{"formula": "IrRuCaP₂", "sg": "I4̄m2, No. 119", "xc": "r2SCAN", "reflectivity for light of wavelength 450 nm [%]": 42, "reflectivity for light of wavelength 550 nm [%]": 48, "reflectivity for light of wavelength 633 nm [%]": 52, "reflectivity for light of wavelength 650 nm [%]": 53}
{"formula": "Zn₈Cu₃La₃", "sg": "Immm, No. 71", "xc": "r2SCAN", "remark": "metallic, and in good metals electrons carry most of the heat", "B/G": 2.99, "longitudinal acoustic velocity [km s⁻¹]": 3.87, "transverse acoustic velocity [km s⁻¹]": 1.86, "average sound speed v_avg [km s⁻¹]": 2.09, "Debye temperature θD [K]": 235, "minimum lattice thermal conductivity κ_min [W/m-K]": 0.60}
{"formula": "ZrCoSi", "sg": "Pnma", "xc": "r2SCAN", "n(Zr 4d) per atom summed over filled states": 3.1, "EF-referenced center of mass of the occupied Zr 4d partial DOS [eV]": -2.48, "n(Co 3d) per atom summed over filled states": 7.9, "EF-referenced center of mass of the occupied Co 3d partial DOS [eV]": -2.03, "n(Si 3p) per atom summed over filled states": 3.1, "EF-referenced center of mass of the occupied Si 3p partial DOS [eV]": -3.40}
{"formula": "Al₄CuPd₃", "sg": "R3, No. 146", "xc": "r2SCAN", "mean interband ε″ (800–2500 nm)": 25}